First-principles data

compound	space group	functional	remark	result
tetragonal ordered Sn0.5Ge0.5O2	I41/a, #88	PBEsol	without LO-TO splitting	highest Γ-point phonon frequency 766 cm^-1
cubic ZrAg2Zn	Fm-3m, #225	LDA	-	formation energy per atom -0.1 eV/atom